[rVV10] monoclinic ZnPb2O2Br2 (space group C2/m): atomic volume = 22.3 Å3/atom